[r²SCAN] Ta2OsC (P63/mmc), (10-11) surface: electron work function = 4.6 eV
[r²SCAN] NdMn2GeSi (I4mm, no. 107): formation enthalpy = -0.6 eV/atom